DFT results

r²SCAN+rVV10 gives WCuCsS4 (P21/m) a cesium 5p occupation number per atom of 6.0, a mean energy of the filled cesium 5p states measured from the valence band edge of -8.01 eV, a copper 3d occupation number per atom of 9.6, a mean energy of the filled copper 3d states measured from the valence band edge of -2.28 eV, a tungsten 5d occupation number per atom of 4.7 and a sulfur 3p occupation number per atom of 4.6.